First-principles data

Crystal & Space group & Case & Theory & Remark & Result \\
\hline
orthorhombic Au$_5$SnAs$_2$ & Immm & - & r²SCAN+rVV10 & - & D(E) averaged from about 0.2 eV below to about 0.2 eV above E$_F$ 0.349 states/eV per atom \\
trigonal MnIr$_3$Al$_2$ & P$\bar{3}$m1 & - & GGA-PBEsol & - & net magnetization 0.67 Bohr magnetons per atom \\
tetragonal TiPd$_2$ & I4/mmm & -3% strain applied along the [100] axis & r²SCAN & - & volume per atom 15.3 Å^3/atom \\
hexagonal ZrNbP$_2$ & P$\bar{6}$m2 & 5 GPa & TPSS & - & D(E) averaged from about 0.2 eV below to about 0.2 eV above E$_F$ 0.623 states/eV per atom; ⟨v$_F$⟩ 3.641 10⁵ m/s \\
Ti5In2 & C2/m & - & GGA-PBEsol & - & formation enthalpy -0.17 eV per atom \\
Hf3GeC2 & P63/mmc & - & PET-MAD-S 1.6 (machine-learned potential) & - & volume per atom 14.7 Å^3/atom \\
Ti2NbVO8 & Pmmm & - & r²SCAN & - & D(E) averaged from about 0.4 eV below to about 0.4 eV above E$_F$ 0.308 states/eV per atom; spin polarization ratio near the Fermi energy 58.02 %; largest single-site spin moment (m$_{max}$) 1.476 Bohr magnetons \\
tetragonal Ca$_2$ZrO$_2$Se$_2$ & I4/mmm & - & mBEEF & - & conduction-band effective mass 0.77 m_e \\
tetragonal ordered BiSb$_2$O$_4$Br$_{0.5}$Cl$_{0.5}$ & I4/mmm & - & AM05 & - & hole effective mass m$_h$* harmonically averaged over directions 0.731 m_e \\
orthorhombic Zr$_2$Ti$_4$GeAs$_2$ & Amm2 & biaxially strained by +1% in the (001) plane & WC & - & D(E) averaged from about 0.2 eV below to about 0.2 eV above E$_F$ 0.512 states/eV per atom \\
tetragonal YPd$_2$Bi & P4/mmm & P4/mmm atomic arrangement with 33% mixed pairs & r²SCAN & - & ρ$_{calc}$ 9.954 g/cm³; mean nearest-neighbor separation 2.997 angstrom \\
tetragonal Na$_2$CdGeS$_4$ & I$\bar{4}$2m & - & PET-MAD-S 1.6 (machine-learned potential) & without LO-TO splitting & highest-frequency Γ mode without LO–TO splitting 379 cm^-1 \\
monoclinic ordered Ga$_2$S$_{0.5}$Se$_{2.5}$ & C2/m & - & HSE & - & calculated band-gap energy 0.00 eV \\
rhombohedral Y$_3$Sc$_3$Zn$_2$N$_2$ & R$\bar{3}$m & - & PET-OMat-S (machine-learned potential) & - & volume per atom 19.4 Å^3/atom \\
orthorhombic TiNbAl$_6$ & Cmmm & - & GGA-PBEsol & - & formation enthalpy -0.42 eV per atom \\
orthorhombic TlInCuCl$_2$Br$_2$ & Cmmm & - & GGA-PBEsol & - & relative energy vs. Cmcm ordering 0.894 meV atom⁻¹ \\
orthorhombic ordered ZnS$_{0.25}$Se$_{0.75}$ & Pmn2$_1$ & - & GGA-PBEsol & - & volume per atom 21.6 Å^3/atom \\
TaNbIr10 & C2/m & - & HSE & - & volume per atom 14.5 Å^3/atom \\
tetragonal MgPd$_5$Al$_4$ & P4/mmm & - & DFT-LDA & - & D(E) averaged from about 0.2 eV below to about 0.2 eV above E$_F$ 0.340 states/eV per atom \\
trigonal Ti$_5$Ru$_7$ & P$\bar{3}$m1 & - & r²SCAN & - & calculated band-gap energy 0.00 eV \\
tetragonal SrCrO$_2$ & P4/mmm & biaxially strained by +2% in the (100) plane & SCAN & - & net magnetization 0.00 Bohr magnetons per atom \\
monoclinic Ti$_2$Pd$_7$ & C2/m & - & MACE-MPA-0 (machine-learned potential) & - & lowest optical-branch frequency at the BZ center (negative for an imaginary mode) -99.94 cm^-1 \\
Ta4Al3 & I4/mmm & - & r²SCAN & - & ρ$_{calc}$ 11.03 g/cm³; mean nearest-neighbor separation 2.798 angstrom; lattice constant a 3.431 angstrom; cell length c 20.57 angstrom; Ta-site bond length averaged over the 9 nearest neighbours 2.830 angstrom \\
tetragonal BaCuZnGe$_2$ & I$\bar{4}$m2 & - & HSE12 & - & lowest optical-branch frequency at the BZ center (negative for an imaginary mode) 62.16 cm^-1 \\